formula  case  method  remark  result
thermal ALD of Rh on Rh(111) using RhH(CO)4 and N2H4  doses: 10 Pa for 2 s then 100 Pa for 10 s, with 5 s purges  a mean-field microkinetic model on optB88-vdW//rev-vdW-DF2 (worse than guessing on published processes)  this model missed its lab check; the model has no sink for the precursor's carbon, so any that stays limits growth; unlimited, CVD-like growth from an endless supply of gas  net Rh growth per cycle (100 °C) 24 atoms/nm²; net Rh growth per cycle (200 °C) 16000 atoms/nm²; net Rh growth per cycle (300 °C) 150000 atoms/nm²; net Rh growth per cycle (400 °C) 140000 atoms/nm²
AB-type thermal ALD process (A = RhCl3, B = SiH3N(CH3)2) for RhSi on Si-terminated RhSi(011) in the MnP structure (lattice constants b < a < c)  doses: 10 Pa for 2 s then 100 Pa for 10 s, with 5 s purges  a mean-field microkinetic model on rev-vdW-DF2 (worse than guessing on published processes)  this model missed its lab check; growth from the precursor alone may be false; some by-products' volatility is assumed; saturation is unsure, as dense layers rebuild the surface; by-products leave only because the model's crowding weakens their binding; unlimited, CVD-like growth from an endless supply of gas; growth may be false, as a reactant would probably just condense  net Rh growth per cycle (300 °C) 1600 atoms/nm²; net Si growth per cycle (300 °C) 2100 atoms/nm²